Crystal  Case  Functional  Remark  Lowest principal value of the force dipole tensor at defect charge q = -1, Fermi level at the top of the valence band (positive when it dilates the crystal) [eV]  Median eigenvalue of P_ij for q = -1 and E_F = E_v (positive = lattice expansion) [eV]  Largest principal value of the elastic dipole tensor in charge state -1 with the Fermi level at the VBM (positive for lattice expansion) [eV]
baddeleyite-type HfO2  Li substitutional on Hf (Li(Hf)), ground-state configuration in each charge state  DD-r2SCAN  not checked against measurements  -6.7  1.4  10.6